Crystal & Symmetry & Case & Theory & Remark & Result & measured \\
\hline
Ga$_{2}$Ag$_{9}$Sr & I4$_{1}$/amd & - & r²SCAN & - & volume 19.2 Å³ per atom & - \\
Au$_{2}$Ca$_{5}$ (312) & C2/c & - & r²SCAN & - & work function 2.85 eV & - \\
cubic TiSrO$_{3}$ & Pm$\bar{3}$m & - & r2SCAN+U+rVV10 & - & formation energy -3.48 eV per atom & formation enthalpy -1672.4 kJ/mol, or -3.4666 eV/atom (298 K) \\
VAcO$_{4}$ & I4$_{1}$/amd & - & r2SCAN+U & - & volume 16.4 Å³ per atom & - \\
ordered Sb$_{2}$Te$_{1.5}$Se$_{1.5}$ (100) & Cm & - & r2SCAN+rVV10 & from the mean of two unlike faces & semilocal electron affinity 4.51 eV; semilocal ionisation energy 4.67 eV & - \\
Co$_{2}$O$_{5}$As & I4$_{1}$/amd & - & r²SCAN & - & share of the equilibrium shape on {001} 22.7 % & - \\
XeF$_{7}$I & I4/m & - & HSE06 & - & computed least direct gap 5.05 eV; computed band gap with spin-orbit coupling 4.78 eV & - \\
GaY$_{3}$N$_{2}$ (10$\bar{1}$0) & P6$_{3}$/mmc & - & r2SCAN+rVV10 & - & surface energy 1.26 J/m² & - \\
In$_{2}$Au$_{4}$Na (001) & I4/mmm & - & r²SCAN & - & surface energy 0.55 J/m² & - \\
Zr5BBi3 & P63/mcm & (10-10) surface & BEEF-vdW, on RPBE's structures & - & adsorption energy of H by BEEF-vdW -0.88 eV & - \\
Mn5Co4Al9 & C2/m & - & r²SCAN & - & net magnetic moment 0.71 μB per atom & - \\
Au$_{6}$Cu$_{5}$ (011) & Immm & - & LDA & - & surface energy 1.43 J/m² & - \\
AlCdCuS$_{3}$ & Cm & - & HSE06 & - & computed band gap 1.97 eV & - \\
ZnIr$_{2}$Si & P4/mmm & - & r²SCAN & - & volume 13.3 Å³ per atom & - \\
Cu2InBSe4 & I-4 & - & HSE06+D3 & - & computed least direct gap 1.94 eV; computed band gap with spin-orbit coupling 1.84 eV; density 5.93 g/cm³; energy above competing phases 24 meV/atom & - \\
ScHf4NbSi4 & P4/m & - & r²SCAN & - & bulk modulus 148 GPa & - \\
CuInTe2 & I-42d & - & r2SCAN+rVV10 & - & density 6.04 g/cm³; energy above competing phases -27 meV/atom; cohesive energy 3.28 eV/atom & density 6.1 g/cm³ (chalcopyrite), cohesive energy 2.78 eV per atom (heat of atomization) \\
AgC3ON3 & Pbca & - & r2SCAN+rVV10 & - & computed band gap 1.71 eV & - \\
PbCaTe$_{2}$ & P4/mmm & - & r2SCAN+rVV10 & - & density 6.27 g/cm³; energy above competing phases 8 meV/atom; cohesive energy 3.78 eV/atom & - \\
realgar (As4S4) & P21/c & (11-2) surface & r2SCAN+rVV10 & - & surface energy 0.22 J/m² & - \\
GeSi7 & P-43m & (311) surface & r2SCAN+rVV10 & - & semilocal electron affinity 4.42 eV; semilocal ionisation energy 4.95 eV & - \\
In$_{5}$RhMg$_{2}$ & Cmcm & - & r²SCAN & - & volume 22.0 Å³ per atom & - \\
Co$_{8}$Fe (301) & I4/mmm & - & r²SCAN & - & work function 5.07 eV & - \\
RhMn$_{2}$ (001) & I4/mmm & sites: 1 & RPA, on RPBE's structures & - & adsorption energy of H in the RPA -0.33 eV & - \\